Crystal  Symmetry  Case  Method  Remark  Result
C1 Mo1 V1  P31m  -  DFT-PBEsol  without LO-TO splitting  ω_max(Γ) 721 cm-1
Ru2 Sc3 Si1  P4/mmm  -  DFT-r2SCAN  -  ρλ figure of merit for c-axis transport 30.33 10⁻¹⁶ Ω m²
Al1 Ni1 P1  P-6m2  -  DFT-PBEsol  -  volume per atom 13.3 Å3/atom
As2 Ga1 N2 Sb3  Cmm2  -  DFT-HSE06  -  volume per atom 21.2 Å3/atom
Au3 In1 Sb2  I4/mmm  applied [100]–[001] shear of +1.8%  DFT-HSE06  -  calculated electronic band gap 0.00 eV
Cd1 N2 Si1  I-42d  biaxial ε_∥ = -1.2%, (001) plane  DFT-HSE06  -  calculated electronic band gap 3.07 eV
Li2SnGeSe4  Cm  -  DFT-r2SCAN  -  volume per atom 25.1 Å3/atom
Ge1 Si2  Imma  biaxial ε_∥ = -3%, (001) plane  DFT-PBEsol  doubtful: the gap is so narrow that the bands may be crossed or inverted  calculated electronic band gap 0.02 eV
Au1 C1 Co1 Sr2  P4/mmm  -  DFT-HSE06  -  volume per atom 21.7 Å3/atom
HfS  I41md  -  DFT-r2SCAN  -  unit-cell edge length a 3.399 angstrom; c lattice constant 11.85 angstrom; theoretical density 10.22 g/cc; mean nearest-neighbour (NN) spacing 2.599 angstrom
BaGa3In  I4mm  -  HISS  -  volume per atom 24.3 Å3/atom
C3 Hf2 Ta1  I4/mmm  -  DFT-PBEsol  -  near-Fermi-level density of states (DOS, window half-width ≈ 0.2 eV) 0.217 states/eV per atom; shear modulus (VRH average) 218.0 GPa; Young's modulus (Voigt–Reuss–Hill average) 519.3 GPa; c11 555.7 GPa; c12 170.8 GPa; c13 108.5 GPa
C2 O6 Sr1 Zn1  R-3  biaxial ε_∥ = -0.75%, (10-10) plane  DFT-PBEsol  -  static ε_r 12.3
hcp Al  P63/mmc  +2.4% shear strain between [1-100] and [0001]  DFT-PBEsol  without LO-TO splitting  ω_max(Γ) 320 cm-1
ordered Cd0.5Zn0.5SnAs2  I-4  P = 6 GPa  DFT-PBEsol  without LO-TO splitting  ω_max(Γ) 263 cm-1
C1 Fe2 Si2 Y2  C2/m  P = 1.5 GPa  PBEsol+SOC  -  near-Fermi-level density of states (DOS, window half-width ≈ 0.2 eV) 0.465 states/eV per atom
Ge2 Ti2 V1 Zr1  P-4m2  biaxial ε_∥ = -1.5%, (001) plane  DFT-r2SCAN  -  softest optical mode frequency at q = 0 (negative if unstable) 114.9 cm-1
SrAuSi3  I4mm  -  rSCAN  doubtful: it includes the strain energy of another functional's geometry  ΔH_f -0.35 eV per atom
ordered Sc0.375In0.375Ga0.25N  P2/m  -  GAM  doubtful: it includes the strain energy of another functional's geometry  ΔH_f -0.09 eV per atom
Co2 Hf1 Si2  Fmmm  -  DFT-PBEsol  doubtful: it relaxed to a cell whose proportions differ from the given one's by over 8%  near-Fermi-level density of states (DOS, window half-width ≈ 0.4 eV) 0.550 states/eV per atom
P2 Pb1 Zn1  I-42d  biaxial ε_∥ = +3%, (001) plane  DFT-r2SCAN  -  strain energy E_s 12.16 meV/atom; average in-plane normal stress (+ tensile, − compressive) 2.624 GPa
Cd1 Cl1 Sb1  P2_1/m  -  PET-OMAD-S+D3(BJ) (machine-learned potential)  doubtful: this method may have relaxed the cell to another structure than the given one  shear modulus (VRH average) 14.63 GPa; Young's modulus (Voigt–Reuss–Hill average) 38.34 GPa
Au1 Cd1 Ni2  P4/mmm  +1% axial strain along [100] at fixed cross-section  DFT (LDA)  -  near-Fermi-level density of states (DOS, window half-width ≈ 0.2 eV) 0.719 states/eV per atom; mean Fermi velocity ⟨v_F⟩ 3.530 10⁵ m/s; strain energy E_s 1.035 meV/atom; uniaxial stress (+ tensile, − compressive) 2.575 GPa
P2 Si1 Zn1  P-4m2  -  B3LYP  -  maximum zone-centre vibrational frequency of the computational cell 503.4 cm-1